gas-phase IrH3F3···AlH3 adduct formed prior to ligand exchange to IrH4F2 and AlH2F, on the quartet potential energy surface
functional: ωB97M-V//ωB97X-D3(BJ)
remark: not checked against measurements; a species has a lower, rearranged form; strong spin-orbit coupling is left out; a species is a high-lying quartet, not what would really form
enthalpy minus the summed enthalpies of the isolated reactants, all at 298 K: -282.4 kJ mol⁻¹

the reaction Ti(CH3)Cl3* + AlH3* → Ti(CH3)Cl2* + AlH3Cl* on Al-terminated Al3Ti(110)
functional: harmonic transition-state theory on rev-vdW-DF2
remark: this method missed its lab check on barriers
log10 of the forward rate constant in s⁻¹ at 200 °C, per site at unit coverages: 5.7
log10 of the forward rate constant in s⁻¹ at 300 °C, per site at unit coverages: 7.0
log10 of the forward rate constant in s⁻¹ at 400 °C, per site at unit coverages: 7.9
log10 of the backward rate constant in site⁻¹ s⁻¹ at 300 °C and unit coverages: 8.2

fluorinated α-Al2O3(0001), with 15.3 bridging F per nm², then modified (O replaced by 2 F: 0.7 per nm²), recoil ejection of AlF from the surface, outward normal kick, whole AlF moiety with shared ligands, anchored by 2 Al-O, 3 Al-F and 1 F-Al bonds, Al 3.50 Å below the highest atom, 1.37 nm² cell, 0 K
functional: r²SCAN molecular dynamics
remark: not checked against measurements; may be off, as the trajectory didn't conserve energy well
kinetic energy left in the outward centre-of-mass motion of Al2F6 once free of the surface, estimated for a recoil of 13.75 eV: 0.06 eV

wurtzite ZnO (space group P63mc, #186), migration of the Pd interstitial, path: the lowest for long-range travel within one plane, charge +1
functional: HSE
remark: not checked against measurements
migration energy barrier: 0.48 eV

gas-phase ligand-exchange reaction WH2Br3 + SiH4 → WH3Br2 + SiH3Br
functional: PBE0-D3(BJ)//ωB97X-D3(BJ)
remark: not checked against measurements; strong spin-orbit coupling is left out
Δ‡H at 298 K (doublet PES, referenced to separated reactants): 50.1 kJ mol⁻¹

free-standing Hf0.5Zr0.5O2 slab (parent phase: polar orthorhombic Pca21, orientation: (010), cation layers: 6), P along c, Hf and Zr ordered on alternate planes, F substituted for 1 O per 27 Å² on each face, 2 F per O removed
functional: r²SCAN+rVV10
remark: not checked against measurements; the bare film is only metastable
reaction energy ΔE_r of the pristine film with HF, releasing H2O, per O replaced by 2 F (negative if favourable): -2.735 eV
ΔIP vs. bare film (bulk VBM reference, mean of both surfaces): 1.19 eV

clean RuO2(110) surface, ordered monolayer of the carboxylic acid C19H38O2 (R-COOH → RCOO* + H*, R = octadecyl, H* on a surface anion), Γ = 5.1 molecules nm⁻², 2/cell
functional: BEEF-vdW on rev-vdW-DF2 geometries
remark: this kind of calculation missed its lab check; r2SCAN+rVV10's magnetism here may be an artefact; such changes were mostly too negative; not every molecule is bonded to the surface; protons moved, so the layer isn't quite the equation's product; without spin, though the layer may be magnetic
work function change upon coating: -1.10 eV

alpha-cristobalite SiO2 (101) surface, single silanol coverage 4.9 /nm², reaction O-Fe(iPr-amd)* + H2O + H2O → O-Fe(OH)* + HiPr-amd + H2O (co-reactant's ligand exchange; following O-H* + Fe(iPr-amd)2 → O-Fe(iPr-amd)* + HiPr-amd; the grafted Fe is bonded to one O and one OH of the surface; iPr-amd = N,N'-diisopropylacetamidinato), 1.63 nm² surface cell
functional: r²SCAN+rVV10
TS distance between the H and O atoms that become bonded: 1.28 Å
TS distance between the H and N atoms that become bonded: 1.24 Å
TS distance between the Fe and O atoms that become bonded: 1.99 Å
TS bond length of the shorter of the two O–H bonds that are cleaved: 1.15 Å
TS bond length of the longer of the two O–H bonds that are cleaved: 1.26 Å
TS bond length of the shorter of the two Fe–N bonds that are cleaved: 2.05 Å

thermal ALD of Ru on Ru(10-11) from Ru(dmbd)(CO)3, then NH3, doses: 10 Pa for 2 s then 100 Pa for 10 s, with 5 s purges, dmbd: 2,3-dimethylbutadiene
functional: a mean-field microkinetic model on r²SCAN+rVV10//rev-vdW-DF2 (worse than guessing on published processes)
remark: this model missed its lab check; the precursor already loosens a ligand as it lands; the model has no sink for the precursor's carbon, so any that stays limits growth; self-limited growth
net Ru loading per cycle at T = 400 °C: 2.0 atoms/nm²

solid Li(C12H25Si2)(tmeda) (C12H25Si2 has SMILES C[Si](C)(C)C1=C[C-]([Si](C)(C)C)CCC1), molecular crystal, space group Pna21, 4 formula units per primitive cell, an ordered model of a disordered crystal
functional: r²SCAN+rVV10//rev-vdW-DF2
remark: the same calculation in rev-vdW-DF2 missed its lab check on differences between like compounds
sublimation energy excluding zero-point and thermal contributions: 128.0 kJ mol⁻¹
sublimation enthalpy at 298 K from the static energy with a −2RT correction: 123.0 kJ mol⁻¹

nucleophilic cleavage by F⁻ of the Si–N bond in the Si(NH2)2(OH)-NHSiH3 cluster model of Si3N4 in aqueous media, 6 additional explicit H₂O, etchant at 1 mol L⁻¹, associative reaction path
functional: ωB97M-V/C-PCM//B3LYP-D4
remark: this method missed its lab check
Gibbs free energy of association of the separated reactants into the reactant complex at 25 °C: 23.8 kJ mol⁻¹
Gibbs free energy of the first transition state (Si-F bond formation) relative to the separated reactants at 25 °C: 40.2 kJ mol⁻¹
free energy of intermediate 1 (adduct) at 25 °C with respect to the separated reactants: 29.5 kJ mol⁻¹
relative Gibbs energy of TS2 (hydrogen transfer, 25 °C, separated reactants as zero): 58.0 kJ mol⁻¹
second-intermediate free energy referenced to the free reactants (adduct, 25 °C): 61.4 kJ mol⁻¹
ΔG of the product complex vs. separated reactants (25 °C): -7.7 kJ mol⁻¹

Ta-doped InGaZnO4 (R3m, 11.1% of Zn sites substituted, 1.4×10²¹ cm⁻³), Ga and Zn in separate layers, periodic neutral dopants, undoped r2SCAN lattice, site symmetry m
functional: r²SCAN
remark: not checked against measurements; the cell's shape limits the site symmetry; another form is close in energy, and other methods may prefer it
mean Ta nearest-neighbour bond length: 2.012 Å
shortest nearest-neighbour bond length at the tantalum atom: 1.892 Å
largest first-shell Ta–neighbor separation: 2.223 Å
distance of Ta from the ideal lattice position: 0.14 Å
mean bond distance between the atom to be replaced and its first neighbours in the perfect host crystal: 1.987 Å